Computed values

- unsupported 8-cation-layer HfO$_2$ (110) slab cleaved from the monoclinic P21/c phase, 3 HCl(ads) per side per cell, cell area 38 Å²: one-shot HSE06 on r²SCAN+rVV10 orbitals and geometries (remark: not checked against measurements; some molecules are loosely bound and turn easily; sensitive to the arrangement of H) ΔIP vs. bare film (bulk VBM reference, mean of both surfaces) 2.60 eV
- free-standing (101) slab of polar orthorhombic (Pca21) Hf$_{0.5}$Zr$_{0.5}$O$_2$ with 8 cation layers, P$_s$ along c, interleaved Hf and Zr atomic layers, H⁺(ads) on the negative surface and NH$_2$⁻(ads) on the positive, 1 each per 37 Å² cell: one-shot HSE06 on r²SCAN+rVV10 orbitals and geometries (remark: not checked against measurements; sensitive to the arrangement of H) ΔIP vs. bare film (bulk VBM reference, mean of both surfaces) -0.36 eV